film of Mo(110) on MgTiO3(10−14) by r2SCAN+rVV10 (remark: this method failed a lab check: a work of adhesion's change between two substrates) → ideal work of separation 1.62 J m⁻², W_ad (capped at 2γ_metal) 1.62 J m⁻², angle of contact 121 deg
hexagonal YSi2(10-10)/rhombohedral InGaZnO4(11-20) interface by r2SCAN+rVV10 (remark: this method failed a lab check: work of separation) → ideal work of separation 1.38 J m⁻²
tetragonal TaO2(110)/rhombohedral KSmS2(0001) interface by r2SCAN+rVV10 (remark: this method failed a lab check: work of separation) → ideal work of separation 0.40 J m⁻²
P63mc MgTe(10-10) on Cmce LaOS(110) by r2SCAN+rVV10 → ideal work of separation 0.71 J m⁻², shortest interatomic distance across the interface 2.48 angstrom, interface dipole Δ 2.13 eV
Pnma SrTa2O6(100) on F-43m GaN(110) by r2SCAN+rVV10 → ideal work of separation 1.42 J m⁻², shortest interatomic distance across the interface 1.86 angstrom, interface dipole Δ -0.80 eV
Cu3Au-type HfIr3(111)/trigonal Ti2O(01-11) interface by r2SCAN+rVV10 → ideal work of separation 4.37 J m⁻², shortest interatomic distance across the interface 2.37 angstrom, contact potential across the interface 1.34 eV
hexagonal Ru(0001)/tetragonal GeO2(100) interface by r2SCAN+rVV10 (remark: this method failed a lab check: work of separation) → ideal work of separation 1.54 J m⁻²
film of Cd(0001) on LiNbO3(11−20) by r2SCAN+rVV10 (remark: this method failed a lab check: a work of adhesion's change between two substrates) → ideal work of separation 0.40 J m⁻², W_ad (capped at 2γ_metal) 0.40 J m⁻², angle of contact 97 deg
hexagonal close-packed Lu(10-11)/cubic BaSe(100) interface by r2SCAN+rVV10 (remark: this method failed a lab check: work of separation) → ideal work of separation 0.91 J m⁻²
orthorhombic YGe3(001)/InSe(0001) (P-6m2) interface by r2SCAN+rVV10 (remark: this method failed a lab check: work of separation) → ideal work of separation 0.45 J m⁻²
cubic Laves phase LuIr2(100)/orthorhombic CaSnO3(100) interface by r2SCAN+rVV10 (remark: this method failed a lab check: work of separation) → ideal work of separation 2.86 J m⁻²
rhombohedral BaNiF6(10-10)/tetragonal Zr3GeO8(001) interface by r2SCAN+rVV10 → ideal work of separation 1.06 J m⁻², shortest interatomic distance across the interface 1.82 angstrom, interface dipole Δ -0.51 eV
monoclinic Ta2O5(100)/monoclinic ZrSe3(001) interface by r2SCAN+rVV10 → ideal work of separation 0.36 J m⁻², shortest interatomic distance across the interface 3.08 angstrom, interface dipole Δ 0.49 eV
film of Ag(001) on N-terminated Ti3AlN(111) by r2SCAN+rVV10 → ideal work of separation 1.97 J m⁻², W_ad (capped at 2γ_metal) 1.97 J m⁻², angle of contact 59 deg, interface distance d_int 1.68 angstrom
Fm-3m VH2(111) on Fddd Ag2SeO4(001) by r2SCAN+rVV10 (remark: this method failed a lab check: work of separation) → ideal work of separation 1.19 J m⁻²
R-3m SrCN2(01-12) on P63/mmc MoS2(0001) by r2SCAN+rVV10 → ideal work of separation 0.37 J m⁻², shortest interatomic distance across the interface 3.14 angstrom, interface dipole Δ -0.47 eV
R-3m As(0001) on R-3m CdCl2(0001) by r2SCAN+rVV10 (remark: this method failed a lab check: work of separation) → ideal work of separation 0.25 J m⁻²
Cmce Ga(001) on R-3m PtCoO2(0001) by r2SCAN+rVV10 → ideal work of separation 4.95 J m⁻², shortest interatomic distance across the interface 2.43 angstrom, contact potential across the interface -1.04 eV
Nowotny–Juza LiZnN(110)/cubic ScNiBi(110) interface by r2SCAN+rVV10 → ideal work of separation 1.68 J m⁻², shortest interatomic distance across the interface 1.98 angstrom, interface dipole Δ -0.84 eV
cubic Yb(110)/cubic SiGe(110) interface by r2SCAN+rVV10 (remark: this method failed a lab check: work of separation) → ideal work of separation 3.01 J m⁻²
B2 NdCd(100)/orthorhombic Sr2Nb2O7(010) interface by r2SCAN+rVV10 (remark: this method failed a lab check: work of separation) → ideal work of separation 2.04 J m⁻²
tetragonal Pt2Si(112)/cubic RhSi(110) interface by r2SCAN+rVV10 → ideal work of separation 2.69 J m⁻², shortest interatomic distance across the interface 2.26 angstrom, contact potential across the interface 0.21 eV
film of Cd(0001) on tetragonal zirconia-structured ZrO2(001) by r2SCAN+rVV10 (remark: this method failed a lab check: a work of adhesion's change between two substrates) → ideal work of separation 0.53 J m⁻², W_ad (capped at 2γ_metal) 0.53 J m⁻², angle of contact 81 deg
cubic RbAu(110)/hexagonal InN(11-20) interface by r2SCAN+rVV10 → ideal work of separation 0.73 J m⁻², shortest interatomic distance across the interface 2.44 angstrom, interface dipole Δ -1.83 eV
Re(0001) on CeO2(111) (fluorite structure) by r2SCAN+rVV10 (remark: this method failed a lab check: a work of adhesion's change between two substrates) → ideal work of separation 2.03 J m⁻², W_ad (capped at 2γ_metal) 2.03 J m⁻², angle of contact 111 deg
face-centered cubic Au(100)/cubic CsF(100) interface by r2SCAN+rVV10 (remark: this method failed a lab check: work of separation) → ideal work of separation 0.33 J m⁻²
ε-GaSe(0001)/trigonal ZrSe2(0001) interface by r2SCAN+rVV10 → ideal work of separation 0.29 J m⁻², shortest interatomic distance across the interface 3.80 angstrom, interface dipole Δ -0.12 eV
zircon-type HfSiO4(100)/rhombohedral CuInO2(01-12) interface by r2SCAN+rVV10 → ideal work of separation 1.45 J m⁻², shortest interatomic distance across the interface 2.14 angstrom, interface dipole Δ 1.19 eV
I-42m Cu2CdSnTe4(101) on I41/amd GdVO4(100) by r2SCAN+rVV10 → ideal work of separation 0.39 J m⁻², shortest interatomic distance across the interface 2.18 angstrom, interface dipole Δ 0.38 eV
cubic BN(110)/chalcopyrite AgInTe2(110) interface by r2SCAN+rVV10 → ideal work of separation 0.26 J m⁻², shortest interatomic distance across the interface 2.88 angstrom, interface dipole Δ 0.40 eV
GaSe(0001) (P6_3/mmc)/rhombohedral Al2O3(0001) interface by r2SCAN+rVV10 → ideal work of separation 0.39 J m⁻², shortest interatomic distance across the interface 2.85 angstrom, interface dipole Δ -0.48 eV
orthorhombic YF3(101)/monoclinic GeS2(001) interface by r2SCAN+rVV10 → ideal work of separation 0.25 J m⁻², shortest interatomic distance across the interface 2.72 angstrom, interface dipole Δ 0.16 eV